Simulation summary

Compound, Case, Method, Remark, Result
gaseous Zr(SH)2, name: bis(sulfanyl)zirconium, ωB97M-V//ωB97X-D3(BJ), a ground state's spin is unsure, energy of the optimised cation relative to the vertically ionised molecule -0.21 eV; energy of the optimised anion relative to the vertically formed anion -0.17 eV
gaseous AlCp, name: (cyclopentadienyl)aluminium, ωB97M-V//ωB97X-D3(BJ), -, energy of the optimised cation relative to the vertically ionised molecule -0.40 eV
gaseous CF3O, name: trifluoromethoxy radical, ωB97M-V//ωB97X-D3(BJ), DFT may falsely share the charge between the ion's pieces, change in the cation's energy on relaxing from the neutral's geometry (the cation is much stretched) -0.92 eV
gaseous As4, name: tetraarsenic, ωB97M-V//ωB97X-D3(BJ), -, energy of the optimised cation relative to the vertically ionised molecule -0.45 eV
gaseous IrF(CO)3, name: tricarbonylfluoroiridium, ωB97M-V//ωB97X-D3(BJ), -, energy of the optimised cation relative to the vertically ionised molecule -0.23 eV; energy of the optimised anion relative to the vertically formed anion -0.17 eV
gaseous Zr(NEtMe), name: (ethylmethylamido)zirconium, ωB97M-V//ωB97X-D3(BJ), a ground state's spin is unsure, ΔE for cation relaxation from the neutral equilibrium structure to a rearranged structure -0.15 eV; energy of the optimised anion relative to the vertically formed anion -0.11 eV
gaseous Se(NH2), name: amidoselenium, ωB97M-V//ωB97X-D3(BJ), spin-contaminated, energy of the optimised cation relative to the vertically ionised molecule -0.13 eV
gaseous GeH2(GeH3), name: (germyl)dihydridogermanium, ωB97M-V//ωB97X-D3(BJ), -, energy of the optimised cation relative to the vertically ionised molecule -0.75 eV; energy of the optimised anion relative to the vertically formed anion -0.78 eV
gaseous MoSCl3, name: trichlorosulfidomolybdenum, ωB97M-V//ωB97X-D3(BJ), -, energy of the optimised cation relative to the vertically ionised molecule -0.26 eV; energy of the optimised anion relative to the vertically formed anion -0.39 eV
gaseous SiMe2(OMe), name: methoxodimethylsilicon, ωB97M-V//ωB97X-D3(BJ), -, energy of the optimised cation relative to the vertically ionised molecule -1.25 eV; energy of the optimised anion relative to the vertically formed anion -0.60 eV
gaseous SbOF, name: fluorooxoantimony, ωB97M-V//ωB97X-D3(BJ), -, energy of the optimised cation relative to the vertically ionised molecule -0.39 eV; energy of the optimised anion relative to the vertically formed anion -0.16 eV
gaseous TeH(tBu), name: (tert-butyl)hydridotellurium, ωB97M-V//ωB97X-D3(BJ), -, energy of the optimised cation relative to the vertically ionised molecule -0.05 eV
gaseous BF3(NHMe2), name: (dimethylamine)trifluoroboron, ωB97M-V//ωB97X-D3(BJ), -, cation ΔE_relax (neutral geometry → loosely bound fragments) -2.77 eV
gaseous MnCl3, name: manganese trichloride, ωB97M-V//ωB97X-D3(BJ), spin-contaminated, ΔE for cation relaxation from the neutral equilibrium structure to a rearranged structure -0.89 eV
gaseous C2F5CH=CH2, "name: 3,3,4,4,4-pentafluoro-1-butene", ωB97M-V//ωB97X-D3(BJ), -, energy of the optimised cation relative to the vertically ionised molecule -0.34 eV
gaseous GaBr3(PMe3), name: tribromo(trimethylphosphine)gallium, ωB97M-V//ωB97X-D3(BJ), -, energy of the optimised cation relative to the vertically ionised molecule -0.56 eV
gaseous Ta(NEt)F3, name: (ethylimido)trifluorotantalum, ωB97M-V//ωB97X-D3(BJ), -, energy of the optimised cation relative to the vertically ionised molecule -0.56 eV
gaseous CH3Cl, name: chloromethane, ωB97M-V//ωB97X-D3(BJ), -, energy of the optimised cation relative to the vertically ionised molecule -0.07 eV
gaseous ZnCl2(PH3), name: dichloro(phosphine)zinc, ωB97M-V//ωB97X-D3(BJ), DFT may falsely share the charge between the ion's pieces, cation ΔE_relax (neutral geometry → loosely bound fragments) -0.88 eV
gaseous TiCl3(OEt), name: trichloro(ethoxo)titanium, ωB97M-V//ωB97X-D3(BJ), the ion is at best metastable, energy of the optimised cation relative to the vertically ionised molecule -0.68 eV
gaseous YCl3(NHMe2), name: trichloro(dimethylamine)yttrium, ωB97M-V//ωB97X-D3(BJ), -, cation ΔE_relax (neutral geometry → loosely bound fragments) -1.50 eV
gaseous ZrCp2Me, name: bis(cyclopentadienyl)(methyl)zirconium, ωB97M-V//ωB97X-D3(BJ), -, energy of the optimised cation relative to the vertically ionised molecule -0.07 eV
gaseous MoO2(OH)2, name: dihydroxodioxomolybdenum, ωB97M-V//ωB97X-D3(BJ), -, energy of the optimised cation relative to the vertically ionised molecule -0.61 eV; energy of the optimised anion relative to the vertically formed anion -1.22 eV
gaseous AlMe(NEtMe), name: (ethylmethylamido)(methyl)aluminium, ωB97M-V//ωB97X-D3(BJ), -, energy of the optimised cation relative to the vertically ionised molecule -1.24 eV; energy of the optimised anion relative to the vertically formed anion -0.30 eV
gaseous CFCl2, name: dichlorofluoromethyl radical, ωB97M-V//ωB97X-D3(BJ), -, energy of the optimised cation relative to the vertically ionised molecule -1.07 eV; energy of the optimised anion relative to the vertically formed anion -1.31 eV
gaseous CuF(vtms), name: fluoro(vinyltrimethylsilane)copper, ωB97M-V//ωB97X-D3(BJ), -, ΔE for cation relaxation from the neutral equilibrium structure to a rearranged structure -0.52 eV; energy of the optimised anion relative to the vertically formed anion -0.40 eV
gaseous ZnMe(Me-amd), "name: (N,N'-dimethylacetamidinato)(methyl)zinc", ωB97M-V//ωB97X-D3(BJ), -, energy of the optimised cation relative to the vertically ionised molecule -0.17 eV
gaseous GeMeF2, name: difluoro(methyl)germanium, ωB97M-V//ωB97X-D3(BJ), -, energy of the optimised cation relative to the vertically ionised molecule -1.20 eV; energy of the optimised anion relative to the vertically formed anion -0.67 eV
gaseous Si(OEt)3, name: triethoxosilicon, ωB97M-V//ωB97X-D3(BJ), -, energy of the optimised cation relative to the vertically ionised molecule -1.67 eV; energy of the optimised anion relative to the vertically formed anion -0.95 eV
gaseous Sn(allyl)2, name: bis(allyl)tin, ωB97M-V//ωB97X-D3(BJ), -, ΔE for cation relaxation from the neutral equilibrium structure to a rearranged structure -0.47 eV
gaseous SeMe, name: methylselenium, ωB97M-V//ωB97X-D3(BJ), -, energy of the optimised cation relative to the vertically ionised molecule -0.03 eV; energy of the optimised anion relative to the vertically formed anion -0.03 eV
gaseous ClCN, name: cyanogen chloride, ωB97M-V//ωB97X-D3(BJ), -, energy of the optimised cation relative to the vertically ionised molecule -0.20 eV